Simulation summary

gaseous Co(Me-amd)(C2H5), Me-amd: N,N'-dimethylacetamidinate by PBE0-D3(BJ)//ωB97X-D3(BJ) (remark: a ground state's spin is unsure) => energy of the doublet relative to the quartet 30.5 kJ/mol
gaseous Co(EtCp)(HCOO) by r²SCAN-D4//ωB97X-D3(BJ) (remark: a ground state's spin is unsure) => energy of the doublet relative to the quartet -4.1 kJ/mol